{"formula": "the reactant complex of the gas-phase protolysis Ru(Me-amd)2(CO)2 + (CH3)2NNH2 → Ru(CH3N(CH3)NH)(Me-amd)(CO)2 + HMe-amd", "case": "singlet; HMe-amd: N,N'-dimethylacetamidine, Me-amd: N,N'-dimethylacetamidinate", "xc": "ωB97X-D3(BJ)", "entropy at 298 K and 1 bar relative to the separated reactants [J/(mol K)]": -219.1, "total Hirshfeld charge on the first reactant's atoms [e]": -0.11}
{"formula": "a single Nb adatom on bare ZrN(100)", "xc": "RPBE", "remark": "the same calculation in r2SCAN+rVV10 missed its lab check on metal adatoms; the program warned about an electronic state", "adsorption energy from the free atom (negative if bound) [eV]": -3.355}
{"formula": "CH3CH(CH2)NC(CH3)NCH(CH3)CH3/CoSi(100) adsorption system (Co/Si-terminated, precovered with 15.4 Si atoms nm⁻²)", "case": "1.56 nm² of surface per periodic cell", "xc": "rev-vdW-DF2", "remark": "this method missed its lab check on clean surfaces; the surface itself rearranges; the layer rearranges into a lower form than its reference; an adsorbed state may be short-lived; the layer is metastable", "formation energy (against CH4(g), NH3(g) and H2(g)) [eV]": 5.24, "change in adsorption energy from the clean surface (positive if weaker) [eV]": 0.31}
{"formula": "incoming N atom adsorbed on Mo(110) with 2.7 CH2CHCH2 per nm² already on the surface", "case": "1.12 nm² of surface per periodic cell", "xc": "rev-vdW-DF2", "remark": "this method missed its lab check on clean surfaces", "formation energy (against NH3(g) and H2(g)) [eV]": -0.97, "change in adsorption energy from the clean surface (positive if weaker) [eV]": -0.03}
{"formula": "β-Si3N4", "sg": "P6_3/m", "case": "carbon substituting for silicon, spin state with total moment 1 μB for defect charge -1 and 0 μB for defect charge -2", "xc": "HSE06 hybrid DFT", "remark": "one charge is never the lowest (negative U)", "mass-weighted displacement ΔQ between the charge states (-1/-2) [amu^½ Å]": 2.30, "largest displacement of an atom between the charge states (-1/-2) [Å]": 0.41}
{"formula": "Si at the Σ9 (114)[1-10] symmetric tilt grain boundary in bcc W", "case": "on W sites, solute coverage 4.69 atoms/nm²", "xc": "PBEsol with spin–orbit coupling + Landauer transport", "remark": "the same calculation in r2SCAN missed its lab check on pure metals' clean boundaries; may not be converged", "specific resistance added to the clean boundary's [fΩ m²]": 0.81, "specific resistance [fΩ m²]": 2.40, "mean electron reflection probability [%]": 66.0, "Landauer conductance per area [×10¹⁵ S/m²]": 0.2745}
{"formula": "a-InGaZnO4 terminated by OH at an areal density of 6.9 nm⁻²", "case": "band of the O-H stretch of hydrogen-bonded OH bonded to Ga and In (one mode per cell) at the reacting site after the step O-H* + O-SiH2(NEt2)* → (O)2SiH2* + HNEt2 (earlier: SiH2(NEt2)2 binds at O-H and loses NEt2 as HNEt2), cell covering 1.2 square nanometres", "xc": "GGA-PBEsol", "remark": "such values missed their lab check in r2SCAN+rVV10; one small patch, and a learned potential made the glass; the product may have lower forms", "harmonic wavenumber [cm-1]": 3049}
{"formula": "wurtzite BeO", "case": "nickel diffusing interstitially, path: the lowest for long-range travel within one plane, charge 0", "xc": "r2SCAN meta-GGA", "remark": "a rival form or path lies close; not checked against measurements", "migration volume (positive if pressure raises the barrier) [Å³]": 0.1, "slope of the migration barrier with tensile biaxial strain in the (001) plane [meV/%]": -24, "slope of the migration barrier with tensile strain under uniaxial stress along [100] (minimum over orientations) [meV/%]": -61, "slope of the migration barrier with tensile strain under uniaxial stress along [100] (maximum over orientations) [meV/%]": 80}
{"formula": "Si in place of one Ni atom 5.2 Å below the ferromagnetic Ni(100) surface", "xc": "RPBE on rescaled rev-vdW-DF2 geometries", "remark": "the same calculation in rev-vdW-DF2 missed its lab check on pure metals", "substitution energy (Si taken from solid Si, Ni returned to ferromagnetic solid Ni) [eV]": -1.50}
{"formula": "CHCHNH/Ni2Al3(10-11) (Al-terminated)", "xc": "r2SCAN+rVV10//rev-vdW-DF2", "remark": "the same calculation in rev-vdW-DF2 missed its lab check", "formation energy (against CH4(g), NH3(g) and H2(g)) [eV]": 1.17}
{"formula": "F loss from NbF5* to give NbF4* and F* on the Si-terminated (10-12) facet of NbSi2 already carrying 9.8 H adatoms per nm²", "case": "1.53 nm² of surface per periodic cell", "xc": "RPBE//rev-vdW-DF2", "remark": "it may split as it lands; the layer rearranges into a higher form than its reference, and a lower one may exist", "activation barrier from the adsorbed reactant [eV]": 1.13}
{"formula": "Ru2Al3", "sg": "I4/mmm", "case": "isolated [100] wire in vacuum, 0.47 nm in diameter,, modeled as a periodic Al2Ru2 cell of 4 atoms", "xc": "PBEsol on rescaled r2SCAN geometries", "remark": "this method missed its lab check on elements' work functions", "work function [eV]": 3.89}